Simulation summary

Ba2PdCuSn4 (#38) by r2SCAN => states at Fermi level with spin-orbit coupling 0.42 per eV per atom
FeIr2 (#164) by r2SCAN => states at Fermi level with spin-orbit coupling 1.10 per eV per atom, cohesive energy with spin-orbit coupling 5.85 eV/atom